Simulation summary

According to BLYP, Mg6GeO8 in Fm-3m, cubic (remark: doubtful: it includes the strain energy of another functional's geometry) has a formation energy of -2.69 eV per atom.
According to MS0, Cs3Rb2AuSbAs in R3m has a hole mass (harmonic mean over directions) of 1.094 m_e.
According to PET-OMat-S (machine-learned potential), AgCo3Ti8 in P4/mmm, tetragonal has a formation energy of -0.24 eV per atom.
At the r²SCAN level, Ga3PAsSb in P3m1 (P3m1 order with 17% unlike pairs) shows a density of 5.066 g/cm³, a mean distance to the nearest neighbour of 2.445 Å, a lattice constant a of 4.070 Å and a lattice constant c of 39.92 Å.